Simulation summary

RPBE//rev-vdW-DF2 run on MoOBr adsorbed on Si-terminated tetragonal MoSi2(112) (remark: the same calculation in rev-vdW-DF2 missed its lab check on binding energies) finished: Gibbs free energy change on adsorption (harmonic) at 200 °C and 10 Pa = -3.11 eV, Gibbs free energy change on adsorption (harmonic) at 300 °C and 10 Pa = -2.81 eV, Gibbs free energy change on adsorption (harmonic) at 400 °C and 10 Pa = -2.52 eV
rev-vdW-DF2 run on H2O adsorbed on Ru(10-11) (remark: this method missed its lab check on binding energies) finished: Gibbs free energy change on adsorption (harmonic) at 200 °C and 10 Pa = 0.41 eV, Gibbs free energy change on adsorption (harmonic) at 300 °C and 10 Pa = 0.61 eV, Gibbs free energy change on adsorption (harmonic) at 400 °C and 10 Pa = 0.82 eV
r2SCAN+rVV10//rev-vdW-DF2 run on C6H6 adsorbed on Rh(111) (remark: the same calculation in rev-vdW-DF2 missed its lab check on binding energies; some starts fell apart, so it may be short-lived; the slab's lower magnetic state isn't used) finished: Gibbs free energy change on adsorption (harmonic) at 200 °C and 10 Pa = -1.52 eV, Gibbs free energy change on adsorption (harmonic) at 300 °C and 10 Pa = -1.25 eV, Gibbs free energy change on adsorption (harmonic) at 400 °C and 10 Pa = -0.98 eV
rev-vdW-DF2 run on adsorbed BHI2 on Mo(110) (remark: this method missed its lab check on binding energies; some starts fell apart, so it may be short-lived) finished: Gibbs free energy change on adsorption (harmonic) at 200 °C and 10 Pa = -0.12 eV, Gibbs free energy change on adsorption (harmonic) at 300 °C and 10 Pa = 0.14 eV, Gibbs free energy change on adsorption (harmonic) at 400 °C and 10 Pa = 0.39 eV
optB88-vdW//rev-vdW-DF2 run on AlH2(acac) adsorbed on the Al/Ni-terminated (110) surface of NiAl, acac: acetylacetonate (remark: the same calculation in rev-vdW-DF2 missed its lab check on binding energies) finished: Gibbs free energy change on adsorption (harmonic) at 200 °C and 10 Pa = -0.46 eV, Gibbs free energy change on adsorption (harmonic) at 300 °C and 10 Pa = -0.18 eV, Gibbs free energy change on adsorption (harmonic) at 400 °C and 10 Pa = 0.09 eV